Computed values

When Br added to a threefold-coordinated Si atom (bonded to three C) near the interface of SiO2 with the polar surfaces of 4H-SiC (in the 4H-SiC, 0.8 Å away from interface 1 with SiO2, Si face (0001)) is calculated with HSE06 (remark: one site in one model; its depth differs with its charge), the net spin magnetic moment in charge state 0 is 0.00 μ_B, the d_min of the Br atom (bond to Si, q = 0) is 2.257 Å and the IAO partial charge on Br (charge state 0) is -0.13 e.
We ran HSE06 on an N vacancy near the Si3N4/Al0.25Ga0.75N interface, polar faces of Al0.25Ga0.75N (amorphous Si3N4 on Al0.25Ga0.75N(0001) (metal polarity), interface 1, 5.0 Å into the Si3N4, Si coordination 3) (remark: one site in one model; the carrier is trapped on other atoms nearby) and found that its net spin magnetic moment in charge state +2 is 1 μ_B, its smallest Si-Si interatomic distance across the vacant site (charge state +2) is 2.26 Å and its max. Hirshfeld spin per atom (N, q = +2) is 0.68 μ_B.